DFT results

| Crystal | Case | Method | Remark | Energy of removal at the most favourable site found, using surface ligands where any are needed [eV] |
|---|---|---|---|---|
| 4H-SiC(0001), with one H on each top Si atom, after replacing 9.2 H per nm² by Cl | removal of one surface atom as CCl4(g), 0.98 nm² cell | HSE06//r²SCAN+rVV10 | not checked against measurements; a rebuilt layer, which a real surface needn't reach; an upper bound; on the hexagonally stacked one of this polytype's two terraces | 11.99 |